Computed values

At the LDA on r2SCAN+rVV10 geometries level, the Zr-on-Nb substitutional defect at the 180° ferroelectric domain wall parallel to (11-20) in R3c LiNbO3 (Y wall, defect charge -1, fractional position (0, 0, 0) in the non-polar parent's rhombohedral cell, areal density one defect per 82 Å²) (remark: not checked against measurements) shows a clean-wall barrier for an equal wall area of 0.141 eV. According to r2SCAN+rVV10, t-PbTiO3(001) (space group P4mm) between Rh-terminated RhAl(001) electrodes in short circuit (17 cation planes thick, ending in PbO, CsCl-type RhAl strained to fit the film, abrupt single-domain model, at the interface that the polarization points toward) (remark: not checked against measurements; the electrode is strained by up to 7.8%) has an interplanar distance from the film's interfacial cation layer to the nearest electrode plane of 2.59 Å, a Δz_buckling (first electrode layer) of 0.08 Å, an areal Bader charge density of the nearer half of the electrode of -1.51 e/nm², an average Bader charge per O atom in the film's outermost O layer of -1.16 e and a maximum height of the film's O atoms above its outermost cation plane of -0.44 Å. At the RPBE//r2SCAN+rVV10 level, the reaction O-Si(nPr)Cl2* + H2O + H2O → O-Si(nPr)Cl(OH)* + HCl + H2O (co-reactant's ligand exchange; following O-H* + Si(nPr)Cl3 → O-Si(nPr)Cl2* + HCl; the grafted Si is bonded to one O of the surface) on OH-terminated α-cristobalite SiO2(101), 4.9 single SiOH/nm² (surface supercell of 1.63 nm²) (remark: not checked against measurements) shows an E_coads of both molecules before reaction, negative = bound of -0.47 eV, a ΔE_rxn from the separated reactants to the separated products of -0.21 eV, an overall reaction energy at the best site found, separated reactants to separated products of -0.22 eV, an energy of reaction from isolated reactants to adsorbed products, before any product desorbs of -0.52 eV and an E_des (both gaseous products together) of 0.31 eV. According to r2SCAN+rVV10, a Cl atom (bonded to Si, and to Al of the surface; one of 2 alike) of intact adsorbed Si2Cl6 on Al2O3(0001) (α phase, clean surface) (coverage 0.73 × 10¹⁴ cm⁻²) (remark: at best metastable, as a reacted form is lower) has a Cl-Si bond distance of 2.07 Å, a Cl–Al bond length to the surface of 2.60 Å and a vertical distance above the highest heavy atom of the adsorbate-free surface of 2.7 Å. According to HSE06, V_Ga–2H near the a-SiO2/a-InGaZnO4 interface (at a depth of 2.6 Å in amorphous InGaZnO4 from interface 1) (remark: one site in one model; the defect moves or rebonds away from this site; includes a wider rearrangement of the stack; an unsure charge correction; not checked against measurements) has a binding energy of 2 H relative to free atoms (positive = bound), in charge state +3 before and after of 9.09 eV and an E_bind(2 H) referenced to free atoms, positive for binding, at E_F = E_V of a-InGaZnO4 of 10.48 eV. At the r2SCAN level, a Zn atom (bonded to 4 O at 1.92 to 2.05 Å) in indium zinc oxide (amorphous, 1 In per 2 Zn) (quenched structure 2, no defects) (remark: such values missed their lab check; a learned potential made the glass) shows a ⁶⁷Zn quadrupole coupling constant (C_Q) of 28.8 MHz and an asymmetry η_Q of the quadrupole coupling tensor of 0.60. At the HSE06 on r2SCAN geometries level, an O atom (bonded to 1 In, 1 Ga and 1 Zn; 2.82 Å from the defect) at an O vacancy (charge 0; the missing O was bonded to 2 In and 1 Zn; nearest metals Zn at 1.7 Å, In at 1.9 Å, In at 2.4 Å, Zn at 2.9 Å and Zn at 3.1 Å) in a-InGaZnO4 model prepared by cooling at 270 K/ps (remark: such values missed their lab check; a learned potential made the glass) shows a NQCC C_Q for ¹⁷O of 5.46 MHz. At the r2SCAN+rVV10 level, Fe-substituted m-phase ZrO2 (P21/c) with a Fe cation fraction of 18.8% and a compensating O-vacancy fraction of 4.69% (relaxed lattice parameters and positions (zero stress), one Zr26Fe6O61 SQS, no configurational averaging) (remark: not checked against measurements; an electronic state is unsure) shows a total energy difference with respect to the polar Pca2_1 polymorph of -52.4 meV per formula unit. According to HSE06 on r2SCAN+rVV10 geometries, lanthanum-doped wurtzite Al0.67Sc0.33N (16.7% of cation sites) ((0001) layer biaxially strained by -3%, one Al24Sc16La8N48 quasirandom cell, no configurational averaging) (remark: this method missed its lab check) has a theoretical band gap E_g (counting any defect levels) of 3.25 eV. At the scalar-relativistic MP2 level, an isolated pair of neutral Br and Pt atoms (lowest electronic state found, head-on collision, by centre-of-mass energy) (remark: not checked against measurements; lacks spin-orbit coupling, which matters here) shows a minimum internuclear distance at a collision energy of 1 eV of 1.788 Å, a minimum internuclear distance at a collision energy of 3 eV of 1.722 Å, a minimum internuclear distance at a collision energy of 10 eV of 1.588 Å, a minimum internuclear distance at a collision energy of 30 eV of 1.404 Å and a minimum internuclear distance at a collision energy of 100 eV of 1.163 Å. According to r2SCAN, a freestanding 1.17 nm (001) film of MoSi2 (I4/mmm) (9 atomic layers thick, terminated on each side by Si 1.29 Å above the next Mo plane before relaxation, ordered top-side Cl adsorption at 9.7×10¹⁴ atoms/cm²) has a geometry-optimised interlayer separation (layers 1 and 2 from the top) of 1.306 Å, a geometry-optimised interlayer separation (layers 2 and 3 from the top) of 1.264 Å and a geometry-optimised interlayer separation (layers 3 and 4 from the top) of 1.316 Å. At the r2SCAN+rVV10 level, the reaction HfCl4 → HfCl4* (between the inhibitors) at a full inhibitor layer of 3-hexyne (bound by hexyne → C6H9* + ½ H2; 3.3 per nm²), less one molecule per cell, on clean molybdenum (110) surface (supercell area of 1.54 nm²) (remark: not checked against measurements) shows a ΔE_rxn (separated reactants → adsorbed products) of -2.06 eV. At the r2SCAN+rVV10//rev-vdW-DF2 level, the dissociation of adsorbed SiCl2 into adsorbed SiCl and Cl on Ni(111) (remark: not checked against measurements) shows a ΔE_rxn (species adsorbed separately) of -0.67 eV. According to HSE06, a lanthanum interstitial defect (La_i) in 4H-SiC (in the lowest-energy configuration along its migration path) (remark: not checked against measurements) has a relaxation volume of the defect with charge +3, electron chemical potential at the VBM of 25.9 Å^3 and a trace of the relaxation volume tensor for q = +3, E_F at the CBM of 27.0 Å^3. According to r2SCAN+rVV10 on rescaled rev-vdW-DF2 geometries, one Si atom in Cu(111) (substitutional site, top surface layer) (remark: the same calculation in rev-vdW-DF2 missed its lab check on pure metals) has a substitution energy E_sub (Si on the Cu site, elemental solid reference states) of -0.73 eV and an E_seg (vs. equivalent site 4.1 Å deep, negative when this site is preferred) of -0.41 eV. At the r2SCAN+rVV10 level, the reaction N-H* + BCl3 → N-BCl2* + HCl on amorphous Si3N4 with 4.3×10¹⁴ cm⁻² NH2 and 4.3×10¹⁴ cm⁻² NH (supercell area of 1.16 nm²) (remark: this method missed its lab check on barriers; its edge-sharing tetrahedra may be unusually reactive; one patch of a glass that a learned potential made; the slab has a lower form) shows a transition-state energy relative to the separated reactants of -1.27 eV. According to r2SCAN+rVV10, C2H6 adsorbate on a substrate-free MoS2 monolayer (adsorbed without dissociation, 0.72/nm²) has a closest nonbonded contact between adsorbate H and surface S of 3.00 Å, a largest-magnitude change in C-H bond length on adsorption (signed) of 0.002 Å and a largest C-C bond length change upon adsorption of -0.001 Å. At the PBE0-D3(BJ)//ωB97X-D3(BJ) level, the gas-phase dissociative ionization e⁻ + YH(NHMe)2 → Y(NHMe)2⁺ + H + 2 e⁻ (remark: not checked against measurements) shows a thermodynamic threshold energy at 0 K of 8.16 eV. According to LAK on r2SCAN geometries, a Zn atom (bonded to 3 O; 3.40 Å from the defect) at an O vacancy holding one H (charge -1; as H on metal; the missing O was bonded to 3 In and 1 Zn; nearest metals Zn at 1.9 Å, In at 2.2 Å, In at 2.2 Å, In at 2.8 Å and Zn at 3.5 Å) in amorphous In-Ga-Zn-O (In:Ga:Zn = 2:1:1) (remark: such values missed their lab check; a learned potential made the glass; it may ionize in a larger cell; metals trap two of the electrons, and in HSE06 such forms are almost never as stable as charge +1) has a ⁶⁷Zn quadrupole coupling constant (C_Q) of 57.3 MHz. At the r2SCAN level, a Zn atom (bonded to 4 O; 3.90 Å from the defect) at an O vacancy holding one H (charge +1; as H on metal; the missing O was bonded to 2 Ga and 2 Zn; nearest metals Ga at 1.8 Å, Ga at 2.3 Å, Zn at 2.3 Å, Zn at 2.5 Å and Zn at 3.2 Å) in amorphous In-Ga-Zn-O (In:Ga:Zn = 1:3:6) (remark: such values missed their lab check; a learned potential made the glass) shows a ⁶⁷Zn quadrupole coupling constant (C_Q) of -33.5 MHz and an asymmetry η_Q of the quadrupole coupling tensor of 0.84. According to HSE06, tetragonal (P42/nmc) ZrO2 with Ce on 12.5% of the cation sites, with the dopants filling adjacent cation planes in turn, normal to the polar phase's c axis (stress-free, Zr28Ce4O64 cell) (remark: not checked against measurements) has a direction-averaged optical permittivity of 4.86. At the a mean-field microkinetic model on RPBE//rev-vdW-DF2 (worse than guessing on published processes) level, thermal ALD of RhAl on Al/Rh-terminated RhAl(110) from RhF6, then Al(CH3)3, then H2 (doses: 10 Pa for 2 s then 100 Pa for 10 s then 100 Pa for 10 s, with 5 s purges) (remark: this model missed its lab check; saturation is unsure, as dense layers rebuild the surface; self-limited growth, off the film's composition) shows a net Al atom uptake per ALD cycle at 200 °C of 0.00 atoms/nm², a net Rh atom uptake per ALD cycle at 200 °C of 2.6 atoms/nm², a net Al atom uptake per ALD cycle at 300 °C of 0.028 atoms/nm² and a net Rh atom uptake per ALD cycle at 300 °C of 3.8 atoms/nm². At the HSE06 level, a vacancy of N in Si2N2O (Cmc21) (charge +2, spin 1/2, about C1 symmetry, nucleus: N with 3 Si at 1.69 to 1.74 Å, 1.69 Å from the atom with the most spin) (remark: this charge is never the stable one) shows a net p-electron spin within the atom's projector augmented-wave sphere of 0.036 electrons. At the rev-vdW-DF2 level, TiF4 adsorbed on Si/Ti-terminated C54-TiSi2(131) (axes a < b < c) (remark: some starts fell apart, so it may be short-lived) shows a shortest adsorbate-to-substrate Ti–Si bond distance of 2.66 Å, a shortest bond from adsorbate Ti to surface Ti of 3.03 Å, a shortest adsorbate-to-substrate F–Ti bond distance of 1.92 Å and a d_max(Ti-F) within the adsorbate of 2.04 Å. At the optB88-vdW//rev-vdW-DF2 level, the reaction Sc(Me-amd)2* → Sc(CH3NC(CH3)NCH2)(Me-amd)* + H* on Al/Sc-terminated Al3Sc(111) (Me-amd: N,N'-dimethylacetamidinate) (remark: this method puts whole depositions too far uphill) shows a ΔE_rxn (species adsorbed separately) of 0.01 eV. At the LDA on r2SCAN+rVV10 geometries level, the 180° wall between polar domains on the (11-20) plane of wurtzite Al0.167Sc0.417Ga0.417N (armchair IDB, one random alloy configuration, 240 sites) (remark: not checked against measurements) shows a γ_DW of 201 mJ/m² and a mean DW migration barrier, planar wall, per step of 138 mJ/m². According to HSE06, a vacancy of Al in wurtzite AlN (P63mc) (net spin 2 μB at charge +1 and 3 μB at charge 0) (remark: may be a broken-symmetry spin state) has a (0/+) thermodynamic transition level above the valence band edge of 1.01 eV and a (0/+) thermodynamic transition level below the conduction band edge of 4.59 eV. At the HSE06 level, an As dangling bond (backed by one Al, one Ga and one In) with added F near the interface of Al2O3 on As-terminated In0.5Ga0.5As(001) (0.8 Å into the In0.5Ga0.5As from interface 2, the lower As-terminated (001) face of In0.5Ga0.5As against Al2O3) (remark: one site in one model; the site was built around H, so may be tight; a lower structure may be missing; the passivant doesn't stay bonded at the defect; the defect moves or rebonds away from this site; not checked against measurements) shows a binding energy of F relative to a free F atom (positive if bound), charge state -1 before and after binding of 4.44 eV and an energy released on binding a free F atom with the Fermi level at the bottom of the In0.5Ga0.5As conduction band of 4.60 eV. According to r2SCAN+rVV10, Ge-doped zinc-blende AlN (12.5% of cation sites) with 4.17% compensating cation vacancies (relaxed lattice parameters and positions (zero stress), one Al40Ge6N48 SQS, no configurational averaging) (remark: not checked against measurements) has a lattice parameter a of 4.376 Å. According to RPBE ΔSCF on r2SCAN+rVV10 geometries, an N atom (bonded to 2 C and Si; one of 2 alike) of intact adsorbed SiMe2(NMe2)2 on Ru(0001), with a quarter layer of O in hcp hollows (2×2) (coverage 0.99 per nm²) (remark: its lab check passed, but had no case like this) has a N 1s binding energy (referenced to the Fermi level, calibrated to one measured line) of 398.45 eV. At the ωB97X-D3(BJ) level, the insertion channel of the gas-phase SiH2 + RuCl2(CO)3 reaction leading to Ru(SiH2Cl)Cl(CO)3 shows a reacting Ru-Cl bond length in reactant 1 of 2.31 Å, a Mayer bond order in reactant 1 of the Ru–Cl bond involved in the reaction of 0.95 and a Hirshfeld charge q_Ru in reactant 1 of 0.39 e. According to ωB97M-V//ωB97X-D3(BJ), the reactant complex of the gas-phase protolysis Rh(acac)(cod) + CH3OH → Rh(CH3O)(cod) + Hacac (singlet; Hacac: acetylacetone (enol), acac: acetylacetonate, cod: 1,5-cyclooctadiene) (remark: not checked against measurements) has a ΔH_298 with respect to the isolated reactants of -28.7 kJ mol⁻¹.